Task: estimate the PBEsol result for Al2 Ga1 Sb3 [P3m1, trigonal] (+2.4% (10-10) biaxial strain).
Answer: E(ε) − E(0) 10.57 meV/atom and average in-plane normal stress (+ tensile, − compressive) 2.383 GPa

Q: What does PW91 give for Al4 As1 P3 [Amm2, orthorhombic] (-2.4% (001) biaxial strain)?
A: The E(ε) − E(0) is 9.985 meV/atom and the average in-plane normal stress (+ tensile, − compressive) is -3.201 GPa.

Task: estimate the PBEsol result for α-cristobalite silica [P43212, tetragonal] ([110] axis strained by +2%, remaining dimensions unchanged).
Answer: E(ε) − E(0) 0.995 meV/atom and σ_uniaxial (tensile > 0) 1.237 GPa

Task: estimate the PBE result for Co4 Nb1 Ta1 [P-6m2, hexagonal] ((0001) plane strained biaxially by +1.6%, remaining dimensions unchanged) (remark: doubtful).
Answer: E(ε) − E(0) 8.666 meV/atom

Q: What does PBE give for zinc metastannate (ZnSnO3) [C2/m, monoclinic] (+3.6% [010] uniaxial strain) (remark: doubtful: it includes the strain energy of another functional's geometry)?
A: The E(ε) − E(0) is -0.899 meV/atom.

Task: estimate the PET-OMat-S (machine-learned potential) result for Ga4 Mn1 [Im-3m, cubic] (+1.2% (001) biaxial strain).
Answer: E(ε) − E(0) 2.444 meV/atom and average in-plane normal stress (+ tensile, − compressive) 1.840 GPa

Task: estimate the PBE result for Cd1 Mg1 S1 Te1 [R3m, rhombohedral] ((11-20) plane strained biaxially by +1%, remaining dimensions unchanged).
Answer: E(ε) − E(0) 1.463 meV/atom and average in-plane normal stress (+ tensile, − compressive) 0.922 GPa

Task: estimate the PBE result for Ge1 Ni1 Pt1 Si1 [P21, monoclinic] ((100) plane strained biaxially by +3%, remaining dimensions unchanged) (remark: doubtful: it includes the strain energy of another functional's geometry).
Answer: E(ε) − E(0) -8.882 meV/atom

Task: estimate the CHGNet 0.3.0 (machine-learned potential) result for Heusler MnPd2Ge (+1.5% (001) biaxial strain).
Answer: E(ε) − E(0) -2.019 meV/atom and average in-plane normal stress (+ tensile, − compressive) -0.962 GPa

Task: estimate the PW91 result for ZnGeN2 [R3m] (+0.8% biaxial strain in the (0001) plane).
Answer: E(ε) − E(0) 1.578 meV/atom and average in-plane normal stress (+ tensile, − compressive) 2.548 GPa

Task: estimate the MACE-MPA-0 (machine-learned potential) result for palmierite-type Ba3Nb2O8 (+4.5% [1-100] uniaxial strain).
Answer: E(ε) − E(0) 2.082 meV/atom and σ_uniaxial (tensile > 0) 1.011 GPa

Task: estimate the r2SCAN result for Nb2O5 [Pbam] (-0.5% uniaxial strain along [010]).
Answer: E(ε) − E(0) 0.027 meV/atom and σ_uniaxial (tensile > 0) -0.092 GPa

Q: What does GFN1-xTB (tight binding) give for Mo2 Se7 Te1 W2 [Cm, monoclinic] (-0.75% (100) biaxial strain) (remark: doubtful: it relaxed to a cell whose proportions differ from the given one's by over 8%)?
A: The E(ε) − E(0) is 1.157 meV/atom and the average in-plane normal stress (+ tensile, − compressive) is -1.288 GPa.

Q: What does MACE-MPA-0 (machine-learned potential) give for As2 In5 P3 [I-4m2, tetragonal] (+0.5% [100] uniaxial strain)?
A: The E(ε) − E(0) is 0.153 meV/atom and the σ_uniaxial (tensile > 0) is 0.353 GPa.

Task: estimate the PBE result for As1 Nb1 P1 Ta1 [Pmm2, orthorhombic] (+0.75% (001) biaxial strain).
Answer: E(ε) − E(0) 1.908 meV/atom and average in-plane normal stress (+ tensile, − compressive) 2.602 GPa

Q: What does PBEsol give for K3 Nb2 O9 Ta1 [P4mm, tetragonal] (+2% [110] uniaxial strain)?
A: The E(ε) − E(0) is 3.957 meV/atom and the σ_uniaxial (tensile > 0) is 5.171 GPa.

Task: estimate the Tersoff (force field) result for Ge1 Si4 [R-3m, rhombohedral] (-1% (0001) biaxial strain).
Answer: E(ε) − E(0) 2.728 meV/atom and average in-plane normal stress (+ tensile, − compressive) -2.150 GPa

Task: estimate the PBE result for Cu2ZnSnS4 [I-42m] (+2.4% biaxial strain in the (100) plane, other dimensions held).
Answer: E(ε) − E(0) 10.07 meV/atom

Task: estimate the PBEsol result for O10 Sb2 Ta1 V1 [Amm2, orthorhombic] (+2.25% (010) biaxial strain).
Answer: E(ε) − E(0) 10.17 meV/atom and average in-plane normal stress (+ tensile, − compressive) 4.707 GPa

Q: What does GFN1-xTB (tight binding) give for Al1 Ga1 P2 [P-4m2, tetragonal] ((001) plane strained biaxially by +2%, remaining dimensions unchanged)?
A: The E(ε) − E(0) is 8.269 meV/atom and the average in-plane normal stress (+ tensile, − compressive) is 2.868 GPa.

Task: estimate the GFN1-xTB (tight binding) result for Al1 Ga1 In2 N4 [P3m1, trigonal] (+1.6% (0001) biaxial strain).
Answer: E(ε) − E(0) 3.437 meV/atom and average in-plane normal stress (+ tensile, − compressive) 2.377 GPa

Q: What does GFN1-xTB (tight binding) give for Ga1 In1 N2 [R3m, rhombohedral] (+1% [0001] uniaxial strain)?
A: The E(ε) − E(0) is 0.571 meV/atom and the σ_uniaxial (tensile > 0) is 1.223 GPa.

Q: What does rigid-ion Morse (force field) give for rock-salt CaO [Fm-3m] (+3% biaxial strain in the (001) plane)?
A: The E(ε) − E(0) is 19.78 meV/atom and the average in-plane normal stress (+ tensile, − compressive) is 7.075 GPa.

Task: estimate the rigid-ion Morse (force field) result for rutile-type ZrO2 [P42/mnm] (+2.4% biaxial strain in the (100) plane).
Answer: E(ε) − E(0) 14.06 meV/atom and average in-plane normal stress (+ tensile, − compressive) 7.241 GPa

Q: What does rigid-ion Morse (force field) give for Ge1 Li8 O6 [R-3, rhombohedral] (-0.8% (0001) biaxial strain)?
A: The E(ε) − E(0) is 0.838 meV/atom and the average in-plane normal stress (+ tensile, − compressive) is -2.061 GPa.

Q: What does PBEsol give for Al1 B1 N2 [P3m1, trigonal] (-2% (0001) biaxial strain)?
A: The E(ε) − E(0) is 12.93 meV/atom and the average in-plane normal stress (+ tensile, − compressive) is -12.88 GPa.

Task: estimate the PET-OMat-S (machine-learned potential) result for Ba2CrMnO6 [P-3m1] (+1% biaxial strain in the (0001) plane).
Answer: E(ε) − E(0) 1.671 meV/atom and average in-plane normal stress (+ tensile, − compressive) 1.800 GPa

Task: estimate the PET-MAD-S 1.6 (machine-learned potential) result for As1 In3 P1 Sb1 [Cm, monoclinic] (+2.25% (001) biaxial strain).
Answer: E(ε) − E(0) 7.479 meV/atom and average in-plane normal stress (+ tensile, − compressive) 1.788 GPa

Task: estimate the PET-MAD-S 1.6 (machine-learned potential) result for Al1 In1 O3 [R32, rhombohedral] (-2% (10-10) biaxial strain).
Answer: E(ε) − E(0) 9.119 meV/atom and average in-plane normal stress (+ tensile, − compressive) -7.160 GPa

Q: What does MACE-MPA-0+D3(BJ) (machine-learned potential) give for TaIrTe4 [Pmn21] (+2% biaxial strain in the (001) plane, other dimensions held)?
A: The E(ε) − E(0) is 10.28 meV/atom and the average in-plane normal stress (+ tensile, − compressive) is 3.062 GPa.

Task: estimate the WC result for B20 cobalt monosilicide [P213, cubic] (+4.5% [001]/[110] shear strain).
Answer: E(ε) − E(0) 8.593 meV/atom and shear stress σs 5.702 GPa

Task: estimate the PBE result for cubic strontium titanate [Pm-3m, cubic] (+1.6% [111] uniaxial strain).
Answer: E(ε) − E(0) 2.356 meV/atom and σ_uniaxial (tensile > 0) 4.191 GPa